Q: What does RPBE//r²SCAN+rVV10 give for the reaction CH3* + H* → CH2* + H2(g) (elimination from an adsorbed fragment; the group's H leaves with the other site's H) at two bonded surface atoms (Si-CH3 and C-H) on (11-20)-oriented 4H-SiC with an otherwise H-saturated surface (computational cell spanning 1.07 nm^2) (remark: not checked against measurements; the path's product lies well above the lowest)?
A: The energy of the separated products relative to the initial state is 3.90 eV, the reaction energy to the adsorbed products, before desorption is 3.93 eV and the desorption energy of the gaseous byproduct is -0.03 eV.